Simulation summary

HISS run on N on O's site near the interface of amorphous HfO2 on amorphous In3GaZn2O8, 6.4 Å into the amorphous In3GaZn2O8 from interface 1, at a site bonded to 1 Ga + 2 In + 1 Zn (remark: one site in one model; includes a wider rearrangement of the stack; not converged with the cell's size; its depth differs with its charge; the same calculation in HSE06 missed its lab check) finished: thermodynamic charge-state transition energy (+5/+4) measured from the valence band top of amorphous In₃GaZn₂O₈ = 1.30 eV, thermodynamic charge-state transition energy (+4/+2) measured from the valence band top of amorphous In₃GaZn₂O₈ = 1.74 eV
transition-state theory on r2SCAN+rVV10 run on amorphous-phase Zn₂SiO₄, reaction Si-O + NH3 → Si-NH2 + H-O of one molecule with one Si-O bond, at a 1.63 Å scissile bond chosen as representative, where the attacked silicon has 4 O ligands and the leaving oxygen binds 1 Si and 2 Zn at 124° and 129° to the bond (remark: not checked against measurements; a learned potential made the glass; other bonds change too; may be several orders of magnitude too high; the search is unsure in glasses with a metal; includes the molecule's move from another atom, where it may react more easily; the attacked bond doesn't fully break; no tunnelling or back reaction) finished: log10 rate coefficient (s⁻¹, molecule already at the bond, 25 °C) = -13.8
PBEsol ΔSCF on r2SCAN geometries run on AsGa, Te_As–v_As, charge +2, atom: Te with 4 Ga at 2.66 to 2.94 Å, part of the defect (remark: such values missed their lab check, which had only other elements; one k-point can split like atoms by about 0.3 eV) finished: Te 3d core-level binding energy shift relative to substitutional Te on the As site in charge state +1 = 0.04 eV
PBEsol on rescaled r2SCAN geometries run on tetragonal Si₂W (#139), fluorine trapped by the tungsten vacancy (remark: not checked against measurements) finished: log₁₀ c_v for 50% F trapping at 100 °C (c_v in vacancies per host atom) = -60.5, log₁₀ c_v for 50% F trapping at 400 °C (c_v in vacancies per host atom) = -33.5, log₁₀ c_v for 50% F trapping at 800 °C (c_v in vacancies per host atom) = -21.0
binary-encounter-Bethe (BEB) theory on Hartree-Fock orbitals with an ωB97M-V threshold run on gaseous BH3(OH2), name: aquatrihydridoboron (remark: this method missed its lab check) finished: maximum total electron-impact ionization cross section = 5.56 Å²
r2SCAN+rVV10//rev-vdW-DF2 run on TiF₄/SiHCl₃ process 5 TiF₄ (gas) + 32 SiHCl₃ (gas) -> Ti₅Si₃ (solid) + 9 SiCl₄ (gas) + 20 SiCl₃F (gas) + 16 H₂ (gas) (remark: this method missed its lab check, putting depositions too far uphill) finished: ΔE_elec of reaction = -3.50 eV, free energy change of the reaction at 200 °C, 1 bar of each gas = -6.20 eV, free energy change of the reaction at 300 °C, 1 bar of each gas = -6.65 eV, free energy change of the reaction at 400 °C, 1 bar of each gas = -7.13 eV
LC-ωPBE-D3(BJ)/SMD//B3LYP-D4 with no outer waters and a literature proton hydration energy run on ionization of [Mn(C₂H₇NO)(H₂O)₄]²⁺ in water to H⁺ and the conjugate base [Mn(C₂H₇NO)(OH)(H₂O)₃]⁺, ligand, in any protonation state: ethanolamine (remark: the same calculation in ωB97M-V/SMD missed its lab check; the method's mean absolute error on like measurements is 4.1 log units) finished: acid dissociation constant (pKa) at 25 °C = 12.2
HISS run on As dangling bond (backed by two Ga and one In) with O in place of the As near the interface of Al2O3 on In0.5Ga0.5As(110), 1.0 Å inside In₀.₅Ga₀.₅As from its lower (110) interface with Al₂O₃ (interface 2) (remark: one site in one model; one charge is only metastable; the defect moves or rebonds away from this site; the same calculation in HSE06 missed its lab check) finished: E(-1/-2) − E_V, with E_V of In₀.₅Ga₀.₅As = -0.19 eV
rev-vdW-DF2 run on α-cristobalite SiO₂(101) surface with 4.9 single silanol groups per nm², band of the C-C stretch of CH bonded to two C and Hf (mixed with the bend of CH bonded to two C and Hf; C-C stretch of CH3 bonded to C; the highest in wavenumber of 3 such; 2 modes per cell) at the reacting site after the step O-H* + Hf(MeCp)2Me(OMe) → O-Hf(MeCp)2Me* + MeOH, in-plane cell area of 1.6 nm² (remark: such values missed their lab check in r2SCAN+rVV10; the product may have lower forms) finished: harmonic band position averaged over modes with intensities as weights = 1484 1/cm
binary-encounter-Bethe (BEB) theory on Hartree-Fock orbitals with an ωB97M-V threshold run on gaseous V(OMe)3, name: trimethoxovanadium (remark: not checked against measurements; its ionization threshold is unsure) finished: total ionisation cross section σ_ion for 8 eV electrons = 0.0259 Å², total ionisation cross section σ_ion for 10 eV electrons = 0.167 Å², total ionisation cross section σ_ion for 12 eV electrons = 0.378 Å²
BEEF-vdW on rescaled rev-vdW-DF2 geometries run on inward diffusion of O at the Si/Ti-terminated C54-TiSi2(131) surface, axes a < b < c, 1.4 O atoms/nm², from its most stable site up to 2.15 Å deep to that 2.15 to 4.3 Å deep (remark: not checked against measurements; run without spin, though it may be magnetic; a lower route may have been missed; not the effective barrier, as the route passes a lower minimum that would trap the atom) finished: transition-state energy relative to the initial state, excluding zero-point energy = 1.14 eV
PBEsol on HSE06 geometries run on GaP, Ga_P, charge 0, spin 1, about C3v symmetry, nucleus: Ga with 4 Ga at 2.35 to 2.50 Å, part of the defect and with the most spin (remark: the ground state is unsure; the isotropic part lacks core polarization) finished: ⁶⁹Ga isotropic hyperfine coupling = -22.0 MHz, b(⁶⁹Ga) (axial hf term, A∥ = a + 2b) = -37.6 MHz
DFT-HSE06 run on cubic MgSe₈Zn₇ (#216), Si_Se, ordered alloy, 16e site, CN = 4 (Zn), mean bond 2.47 Å finished: shortest Si–Zn separation, defect charge -1 = 2.34 Å, displacement of Si from the lattice site in charge state -1 = 0.08 Å, shortest Si–Zn separation, defect charge -2 = 2.31 Å, displacement of Si from the lattice site in charge state -2 = 0.03 Å
r2SCAN+rVV10//rev-vdW-DF2 run on H₂O(ads) → OH(ads) + H(ads) on acetylacetonate-covered Rh(211) (1.7 ligands/nm²), 1.78 nm² cell, acac: acetylacetonate (remark: not checked against measurements; the slab's lower magnetic state isn't used) finished: energy of reaction with all species adsorbed separately = -0.34 eV
optB88-vdW//rev-vdW-DF2 run on loss of one Cl atom from adsorbed Hf(NH)Cl₃ to the Hf/N-terminated HfN(100) surface, leaving Hf(NH)Cl₂* and Cl* (remark: this method puts whole depositions too far uphill) finished: energy of reaction with all species adsorbed separately = 0.73 eV
LC-ωPBE-D3(BJ)/SMD//B3LYP-D4 run on aqueous cleavage of the Ti-N bond of Ti(OOH)(OH)2-NHTi(OH)3 (a cluster model of titanium nitride in peroxide) by acid hydrolysis with H3O⁺, 3 additional explicit water molecules, 1 M etchant, hydrolysis (remark: this method missed its lab check; includes the metal's uptake of water; the metal may hold too few waters; forms with a further bridge, which can be much lower, were left out) finished: Gibbs free energy of association of the separated reactants into the reactant complex at 25 °C = -29.3 kJ/mol, activation free energy ΔG‡ for breaking the Ti-N bond at 25 °C (referenced to infinitely separated reactants) = 2.8 kJ/mol, Gibbs energy ΔG of the post-reactive complex relative to the reactants at infinite separation (25 °C) = -100.6 kJ/mol